Ba2SeS2 [Cmc2_1, orthorhombic] by r2SCAN+D4 => maximum zone-centre phonon frequency ω_max of the modelled cell 314.9 cm⁻¹